Simulation summary

| crystal | symmetry | system | method | work function Φ [eV] |
|---|---|---|---|---|
| YPtGa | P-62m | (10-10) surface, 6.3 Å film | DFT-PBEsol | 3.14 |
| (100) VTiO$_4$ surface | I$\bar{4}$m2 | 3.8 Å film | DFT (LDA) | 5.05 |